DFT results

According to ωB97M-V//r2SCAN+rVV10, the ligand transfer F* + SiCl3(CH3) → Cl* + SiFCl2(CH3), which hands Cl to a top In atom (originally bonded to 6 F) on (01-12) InF3 (1.17 nm² cell) (remark: r2SCAN+rVV10 missed its lab check on barriers; a more strongly bound state lies off this path) has a largest cumulative energy rise from any state to a later one on the reaction and desorption pathway of 0.34 eV.
At the LAK ΔSCF on r2SCAN geometries level, a Ga atom (neighbours O at 1.86, 1.88, 1.91, 1.96 and 2.04 Å; nearest metal In at 2.99 Å; 1.99 Å from the defect) at an O vacancy (charge +2; the missing O was bonded to 2 In and 1 Ga; nearest metals Ga at 2.0 Å, In at 2.0 Å, In at 2.5 Å, In at 3.4 Å and In at 3.4 Å) in amorphous In-Ga mixed oxide with a molar In-to-Ga ratio of 2:1 (remark: not checked against measurements; a learned potential made the glass; without the cell's charged background, about 0.2 eV higher per unit of positive charge) shows a Ga 2p core-level binding energy shift relative to the Ga average in the defect-free film of -0.03 eV.